Computed values

Task: estimate the r2SCAN+rVV10 result for the reaction O-H* + O-Ti(OEt)3* → (O)2Ti(OEt)2* + EtOH (later ligand exchange; following O-H* + Ti(OEt)4 → O-Ti(OEt)3* + EtOH; the grafted Ti is bonded to one O of the surface) on a-SiO₂ surface with an areal OH density of 4.1 × 10¹⁴ cm⁻² (simulation cell of area 1.45 nm²) (remark: not checked against measurements; may be largely strain; one patch of a glass that a learned potential made).
Answer: reaction energy (to the separated products) 1.15 eV, reaction energy (to the adsorbed products, before desorption) 0.04 eV and desorption energy of the gaseous product 1.11 eV

Task: estimate the HSE06 ΔSCF on r2SCAN geometries result for the Sn-Cu pair (Sn_Hf–Cuᵢ) in monoclinic hafnium oxide (charge +3, atom: Sn with 7 O at 2.03 to 2.39 Å, part of the defect) (remark: such values missed their lab check, which had only other elements).
Answer: core-level Sn 3d binding-energy shift (relative to Sn on Hf's site at charge 0) 0.74 eV